Computed values

[HSE06] tetragonal La2YRh4Sb3 (No. 115), point defect Y_Rh (q = 0) (site 2 of 3), relative to the pure elements, supercell of 30 atoms (remark: doubtful: it includes the strain energy of another functional's geometry): formation energy E_f = 0.41 eV
[SOGGA] rock-salt niobium carbide (No. 225), point defect Al_Nb, 1/27 substitution (remark: doubtful: it includes the strain energy of another functional's geometry): ΔE_sub = 1.81 eV
[r²SCAN+D3(BJ)] Cu3Nb2O8 (P-1), (001) surface, 11.5 Å film (remark: not the ground state): magnetic moment per atom = 0.23 μ_B/atom
[HSE12s] orthorhombic PtPd5GeSi2 (No. 38), (010)-oriented surface, thickness t = 5.6 Å: DOS within ~0.2 eV of E_F = 0.173 states/eV per atom
[r2SCAN] monoclinic WO3 (P21/c), Na substituting for W (site 2 of 2), 1 in 8 (remark: doubtful): M_tot per cell = 5 Bohr magnetons
[HSE06] cubic Nb48Te15Br (No. 200): DOS within ~0.4 eV of E_F = 0.451 states/eV per atom
[r2SCAN] monoclinic LaRuSi2 (No. 11), point defect Ba_La, 1/8 substitution: DOS within ~0.4 eV of E_F = 0.401 states/eV per atom
[PBEsol] Hf3Ta4C7 (Cm), N substituting for C (site 6 of 7), 1 in 21: DOS within ~0.4 eV of E_F = 0.268 states/eV per atom